{"compound": "CoCu", "space_group": "Pmma, No. 51", "method": "PBEsol+DMFT", "calculated electronic band gap [eV]": 0.0}
{"compound": "Heusler TiCo₂Al", "space_group": "Fm3̄m, No. 225", "system": "substitutional Sc on the Ti site, 1 in 8", "method": "r²SCAN", "lattice constant a [angstrom]": 5.814, "average bond length at the dopant site (8 nearest neighbors) [angstrom]": 2.573, "per-atom volume change ΔV/V0 [%]": 0.788}
{"compound": "TiSnSe₄", "space_group": "P2/c, No. 13", "method": "r2SCAN+rVV10", "remark": "doubtful: it includes the strain energy of another functional's geometry", "E_f [eV/atom]": -0.8}
{"compound": "(110) RaSrCdSb₂ surface", "space_group": "Cmc2₁, No. 36", "system": "9.4 Å film", "method": "LAK", "E_vac − E_CBM [eV]": 2.1}
{"compound": "CaY₂Te₃", "space_group": "Immm, No. 71", "method": "mBEEF", "electronic density of states near the Fermi level (within about 0.2 eV) [states/eV per atom]": 0.446}
{"compound": "NiZnAs", "space_group": "P4/nmm", "method": "PBEsol+DMFT", "largest long-lived d-shell local moment in the paramagnetic state [Bohr magnetons]": 0.056, "largest unscreened (instantaneous) d-shell local moment [Bohr magnetons]": 0.950, "effective mass enhancement": 1.204}
{"compound": "(101) BaGd₂PdO₅ surface", "space_group": "P4/mbm, No. 127", "system": "6.5 Å film", "method": "HSE", "calculated electronic band gap [eV]": 2.3}
{"compound": "(101̄1) La₂Al₂Se surface", "space_group": "R3̄m, No. 166", "system": "14.9 Å film", "method": "r²SCAN", "average distance from each atom to its closest neighbor [angstrom]": 2.871, "film thickness (nucleus to nucleus) [angstrom]": 13.79, "minimum interatomic distance [angstrom]": 2.551}
{"compound": "Cd₃ZnSe₃Te", "space_group": "R3m, No. 160", "system": "substitutional As on the Te site, 1 in 4", "method": "HSE", "remark": "doubtful: it includes the strain energy of another functional's geometry", "substitution energy [eV]": 2.0}
{"compound": "Cs₂La₂SnPbF₁₂", "space_group": "P3, No. 143", "method": "GGA-PBEsol", "volume [Å³ per atom]": 17}
{"compound": "CaScSe2", "space_group": "P4/nmm", "method": "r²SCAN", "calculated electronic band gap [eV]": 0.0}
{"compound": "Tl₂AlF₅", "space_group": "Cmcm, No. 63", "system": "substitutional In on the Tl site, 1 in 8", "method": "mBEEF", "remark": "doubtful: it includes the strain energy of another functional's geometry", "substitution energy [eV]": 0.5}